Calculated properties

compound, space group, system, theory, remark, result
hydroxylated (111) surface of MgO with a bridging OH coverage of 13.1 nm⁻², -, "In atom (bonded to 3 C, and to O of the surface) of intact adsorbed InMe3, coverage 1.09 × 10¹⁴ cm⁻²", r2SCAN on r2SCAN+rVV10 geometries, -, ground-state q_Bader(In) 1.31 e; Bader charge of In with the core hole (hole charge included) 1.67 e; Bader electrons gained by the adsorbate upon core-hole creation (overestimates the charge transfer) 0.14
"gallium zinc oxide (amorphous, 1 Ga per 5 Zn)", -, "Zn atom (bonded to 4 O; to 5 O without the defect; 3.11 Å from the defect) at interstitial H (charge +1; as a hydroxyl; nearest metals Zn at 2.3 Å, Zn at 2.3 Å, Zn at 2.4 Å, Zn at 2.6 Å and Zn at 2.9 Å)", HSE06 on r2SCAN geometries, "such values missed their lab check; a learned potential made the glass; the sign means little, as η is near 1", ⁶⁷Zn quadrupolar coupling constant C_Q 9.4 MHz
one C atom on free-standing pristine monolayer 1H-WS2, -, at its deepest site, HSE06-D3(BJ) on r2SCAN+rVV10 geometries, a lower state that displaces an atom of the sheet isn't counted, calculated gap between the highest occupied and lowest unoccupied states at Γ for a sheet supercell of 81 atoms 2.42 eV
monoclinic-phase HfO2(010) capacitor with Mo(110) electrodes and 5.6 excess O atoms per nm², -, O atom (bonded to 4 Hf at 2.12 to 2.21 Å; 2.6 Å from the defect's centre; 4.2 Å into the monoclinic HfO2(010) from the electrode's outer plane) at N on O's site (4.5 Å into the monoclinic HfO2(010) from the electrode's outer plane) in a stack, LAK ΔSCF on r2SCAN geometries, atoms' shifts narrowly missed their lab check; one small model of the interface, O 1s binding energy shift with respect to the same atom without the defect -0.23 eV
the reaction Ru(PhEt)(chd)* → Ru(chd)* + PhEt* on Ru(0001) precovered with 7.5 CO per nm², -, "1.59 nm² cell, PhEt: ethylbenzene, chd: 1,3-cyclohexadiene", harmonic transition-state theory on RPBE//rev-vdW-DF2, "DFT didn't follow the whole path; the saddle is mainly another motion than the bond's breaking; may be too fast, as any rise to the separated fragments isn't counted; the reactant is unbound in this method, so this means little", decadic logarithm of the forward rate coefficient in s⁻¹ at 200 °C -2.9; decadic logarithm of the forward rate coefficient in s⁻¹ at 300 °C -0.2; decadic logarithm of the forward rate coefficient in s⁻¹ at 400 °C 1.7
diamond (Fd-3m) with In on 1.56% of the C sites (2.8×10²¹ cm⁻³), -, "periodic array of neutral dopants, at the undoped r2SCAN lattice, no spin-orbit coupling", LAK on r2SCAN geometries, not checked against measurements; the valence band edge is ill-defined, "dopant-induced shift ΔE of the lowest-lying sublevel of the majority-spin valence-band edge -0.780 eV; majority-spin VB edge spectral weight in the lowest split component 55 %; doping-induced energy shift of the second-lowest VBM sublevel, majority spin 1.077 eV; majority-spin spectral weight of the second-lowest VBM sublevel 39 %"
the reaction SiH2Cl2* → SiHCl2* + H* on Si-terminated CoSi2(111) precovered with 4.0 (Cp) per nm², -, 1.49 nm² cell, rev-vdW-DF2, "this method missed its lab check on clean surfaces' barriers; the layer has a lower arrangement that the search missed; the layer rearranges into a higher form than its reference, and a lower one may exist; the clean surface's cell may differ in width; the clean surface's value is doubtful", "E_TS(covered) − E_TS(clean), both relative to the gas phase 0.76 eV"
ordered Hf0.5Zr0.5O2, No. 7, "Sr(Hf) defect, spin magnetic moments of 0 and 1 μB in charge states 0 and -1, respectively", HSE06, one charge is never the lowest (negative U), acceptor level (0/−) above E_v 1.38 eV; acceptor level (0/−) below E_c 4.24 eV